First-principles data

the reaction MoCl4* → MoCl3* + Cl* on Mo(110) precovered with 7.1 NH per nm², 1.12 nm² cell by harmonic transition-state theory on RPBE//rev-vdW-DF2 (remark: the layer has a lower arrangement that the search missed; the barrier may be far too high, as the path may not begin at the reactant's lowest pose; the layer rearranges into a higher form than its reference, and a lower one may exist; the search may have missed a lower arrangement of the layer; may be too fast, as any rise to the separated fragments isn't counted) -> log10 of the probability of reaction per impinging gas molecule at 300 °C, provided the layer does not block it 0.0
polar orthorhombic (Pca21) Hf0.5Zr0.5O2 with Bi on 12.5% of the cation sites and compensating vacancies on 3.12% of the O sites, stress-free, one quasi-random Hf14Zr14Bi4O62 cell, uniform polarization reversal through the tetragonal structure by r2SCAN (remark: not checked against measurements) -> ΔEsw (switching barrier) 55.4 meV per formula unit, energy offset of the reversed-polarization state from the starting state, without dopant migration 32.0 meV per formula unit, spontaneous polarization Ps (half the switched charge along c) 38.4 μC/cm2
m-hafnium dioxide, interstitial H, total magnetic moment 0 μB for q = +1 and 1 μB for q = 0, metastable configuration at q = 0 by HISS (remark: one charge is never the lowest (negative U); the host also self-traps holes; such values missed their lab check) -> vertical luminescence energy for valence-band hole capture, initial defect charge 0 5.10 eV
zincblende cadmium(II) sulfide (F-43m), interstitial P by G₀W₀@r²SCAN + r²SCAN relaxation energies (remark: a lower state may be missing; a charge may not be stable; not converged with the cell's size; not checked against measurements) -> (+1/+2) CTL above the VBM 1.06 eV